1. Ga2SSeTe(010) slab in Cm, no. 8, 3.9 Å thick: r2SCAN meta-GGA surface energy γ 0.27 J m-2
2. Zr2IrP(001) slab in P21/m, no. 11, 14.1 Å thick: r2SCAN+SOC (remark: doubtful: it includes the strain energy of another functional's geometry) surface energy γ 1.87 J m-2
3. Ti2RhSi2(100) slab in P4/mbm, no. 127, 9.1 Å thick: optB86b-vdW (remark: doubtful: it includes the strain energy of another functional's geometry) surface energy γ 2.48 J m-2
4. ordered Cd0.4Zn0.6Se(100) slab in I-4m2, no. 119, 8.2 Å thick: Stillinger-Weber (force field) surface energy γ 0.86 J m-2